Computed values

- CsAgF₄ (I4/mcm): r2SCAN crystal density 4.24 g/cm3, crystal binding energy relative to isolated atoms 3.08 eV atom⁻¹
- Na₅NiO₂S (P4/mmm): r2SCAN calculated energy gap 0.98 eV
- Ti₄Fe₃Co₉ (Pm3̄m): r2SCAN magnetic moment 1.30 Bohr magnetons per atom
- TaNi₃Al₂ (P3̄m1): r2SCAN crystal density 8.94 g/cm3, energy above the lowest-energy combination of other phases 42 meV/atom, crystal binding energy relative to isolated atoms 5.35 eV atom⁻¹, total density of states (TDOS) at E_F 0.40 per eV per atom
- Ba₂SeCl₂ (P3̄m1): PBE average volume per atom 34.8 A^3/atom
- As₂Te₂Se (R3m): r2SCAN+D4 magnetic moment 0.00 Bohr magnetons per atom
- KBaSb (P63/mmc), start: r²SCAN: GW (G0W0 from r2SCAN) calculated energy gap 1.17 eV
- LuAlO3 (Pnma): an optimally tuned hybrid (PBE-based) short-range HFX fraction α_SR (tuned) 31.5 %, second central moment of the Wannier function used in the tuning procedure 1.06 Å²